ligand-exchange channel of the gas-phase IrCl₃ + SiH₃N(CH₃)₂ reaction leading to Ir(N(CH₃)₂)Cl₂ + SiH₃Cl
functional: ωB97X-D3(BJ)
length of the newly formed Ir–N bond in the first product: 1.78 Å
Ir–N Mayer bond order in the first product (new bond): 1.46
q_Hirshfeld(Ir) in product 1: 0.15 e
length of the newly formed Si–Cl bond in the second product: 2.05 Å
BO_Mayer(Si–Cl) of the new bond in product 2: 1.13
Hirshfeld atomic charge of Si in the second reaction product: 0.34 e

ligand-exchange channel of the gas-phase IrCl(CO)₃ + SiH₃N(CH₃)₂ reaction leading to Ir(N(CH₃)₂)(CO)₃ + SiH₃Cl
functional: ωB97X-D3(BJ)
length of the newly formed Ir–N bond in the first product: 1.98 Å
Ir–N Mayer bond order in the first product (new bond): 0.78
q_Hirshfeld(Ir) in product 1: 0.05 e
length of the newly formed Si–Cl bond in the second product: 2.05 Å
BO_Mayer(Si–Cl) of the new bond in product 2: 1.13
Hirshfeld atomic charge of Si in the second reaction product: 0.34 e